clean Ru(0001) surface, reaction Ru(acac)3 → Ru(acac)2* + acac* (Ru(acac)3 = tris(acetylacetonato)ruthenium) at a full inhibitor layer of (dimethylamino)trimethylsilane (bound by SiMe3(NMe2) → SiC5H14N* + ½ H2; 1.9 per nm²), 1.57 nm² surface unit cell, gas-phase pressure of 10 Pa | transition-state theory on optB88-vdW//r²SCAN+rVV10 (remark: not checked against measurements; from a constrained structure, not a true saddle; the inhibitors move aside, over an unknown barrier; with estimated vibrations) | log10 of the surface reaction rate constant relative to the adsorbed state, k in s⁻¹, T = 250 °C: -28.0